An O atom (bonded to 2 Ga and 1 Zn at 1.87 to 1.91 Å) in low-density amorphous InGaZnO4 (4.75 g/cm³) (defect-free, quenched sample 5) was studied in HSE06 on r2SCAN geometries (remark: such values missed their lab check; a learned potential made the glass), where its ¹⁷O NMR quadrupolar coupling parameter C_Q equals 6.07 MHz.